Task: estimate the PBE-D3(BJ) result for SiO2 with the CAN topology at 348 K and 6 bar.
Answer: energy relative to the quartz analog 10.4 kJ/mol per T